Calculated properties

Ba3MnSb2O9 in P-3m1, at 600 K by r2SCAN+U → percentage ratio of third-order to harmonic forces under classical thermal sampling 23, four-phonon percentage of the total scattering rate of heat-carrying phonons 13, percentage of κ<sub>lat</sub> carried by phonon coherences 22